Simulation summary

| Crystal | Space group | System | Method | Remark | Maximum zone-center phonon frequency (no LO-TO splitting) [cm-1] |
|---|---|---|---|---|---|
| Na5CuSbAs | R3m | - | DFT (r2SCAN) | without LO-TO splitting | 283 |
| L12 VPd$_3$ | - | ε_[111] = +1.5%, uniaxial | MEAM (force field) | not the ground state; without LO-TO splitting | 258 |
| kesterite Ag$_2$ZnSiSe$_4$ | - | - | DFT (PBEsol) | without LO-TO splitting | 385 |
| cubic cobalt monoaluminide | P2$_1$3 | - | hybrid DFT (HSE06) | without LO-TO splitting | 430 |